{"formula": "gaseous MoClBr3", "case": "name: tribromochloromolybdenum", "xc": "ωB97M-V//ωB97X-D3(BJ)", "ground-state spin multiplicity": 3}
{"formula": "the aqueous half-reaction [Ru(OH)3(H2O)3]⁺ + e⁻ ⇌ [Ru(OH)3(H2O)3]", "xc": "r2SCAN-D4/SMD//B3LYP-D4 with 12 explicit outer waters", "remark": "the method's mean absolute error on like measurements is 0.30 V", "standard reduction potential vs SHE [V]": 0.06}
{"formula": "amorphous Si3N4, surface groups: 4.3 NH2/nm² + 4.3 NH/nm²", "case": "reaction N-H* + Ru(tmm)(CO)3 → N-Ru(CO)3(tmm·H)* (Ru(tmm)(CO)3 = tricarbonyl(trimethylenemethane)ruthenium) at a full inhibitor layer of benzotriazole (bound by benzotriazole + NH2* → C6H4N3* + NH3; 3.4 per nm²), 1.16 nm² supercell, gas pressure 10 Pa", "xc": "transition-state theory on ωB97M-V//r2SCAN+rVV10", "remark": "not checked against measurements; a higher saddle may lie on the way; from a constrained structure, not a true saddle; its edge-sharing tetrahedra may be unusually reactive; one patch of a glass that a learned potential made; the product can fall back, so it assumes a further step that takes 1 s; the slab has a lower form; the true top may be higher; with estimated vibrations", "log10 of the net rate per site in s⁻¹, ignoring competing reactions (150 °C)": -31.9, "log10 of the net rate per site in s⁻¹, ignoring competing reactions (250 °C)": -28.4, "log10 of the net rate per site in s⁻¹, ignoring competing reactions (350 °C)": -26.0}
{"formula": "a single Ru adatom on Ru(0001) with Au in a quarter of its top layer", "xc": "RPBE", "remark": "the same calculation in r2SCAN+rVV10 missed its lab check on metal adatoms; the added element's arrangement is assumed", "adsorption energy from the free atom (negative if bound) [eV]": -4.936}